Calculated properties

crystal	symmetry	method	result
EuGa2Te4 (europium gallium telluride)	Cccm, #66	r2SCAN+rVV10	elastic tensor component C44 11.2 GPa; elastic tensor component C55 19.7 GPa; elastic tensor component C66 23.8 GPa
Y-Zn-In compound Y6Zn5In	Immm, #71	r2SCAN	elastic tensor component C44 53.5 GPa; elastic tensor component C55 23.5 GPa; elastic tensor component C66 53.3 GPa
CrNbMoO6	C2/c	r2SCAN+U	elastic tensor component C46 -17.6 GPa
Zr-Pd compound ZrPd8	I4/mmm, #139	r2SCAN	elastic tensor component C11 285 GPa; elastic tensor component C12 102 GPa; elastic tensor component C13 160 GPa; elastic tensor component C33 222 GPa; elastic tensor component C44 87.9 GPa; elastic tensor component C66 29.4 GPa
Ca3Ni2Ge4	C2/m	r2SCAN	elastic tensor component C46 -7.9 GPa
BaAlGe3 (barium aluminum germanide)	Fmm2, #42	r2SCAN	elastic tensor component C44 28.9 GPa; elastic tensor component C55 31.3 GPa; elastic tensor component C66 15.3 GPa
stillwellite-type strontium boroarsenate	-	r2SCAN	elastic tensor component C11 156 GPa; elastic tensor component C12 62.2 GPa; elastic tensor component C13 39.7 GPa; elastic tensor component C33 241 GPa; elastic tensor component C44 46.2 GPa; elastic tensor component C14 -5.3 GPa
BaTaS3 (barium tantalum sulfide)	P63/mmc, #194	r2SCAN	elastic tensor component C11 88.2 GPa; elastic tensor component C12 35.1 GPa; elastic tensor component C13 22.0 GPa; elastic tensor component C33 166 GPa; elastic tensor component C44 0.1 GPa
Eu2Si	Pnma	r2SCAN	elastic tensor component C11 30.9 GPa; elastic tensor component C12 29.3 GPa; elastic tensor component C13 25.7 GPa; elastic tensor component C22 55.0 GPa; elastic tensor component C23 29.7 GPa; elastic tensor component C33 68.2 GPa
Y7Ni2Te2 (yttrium nickel telluride)	Imm2, #44	r2SCAN	elastic tensor component C11 110 GPa; elastic tensor component C12 41.3 GPa; elastic tensor component C13 40.5 GPa; elastic tensor component C22 111 GPa; elastic tensor component C23 42.2 GPa; elastic tensor component C33 89.7 GPa
Tb3Pd7P4 (terbium palladium phosphide)	C2/m, #12	r2SCAN	elastic tensor component C46 -5.8 GPa
Na-Sn compound NaSn2	C2/m, #12	r2SCAN	elastic tensor component C46 0.0 GPa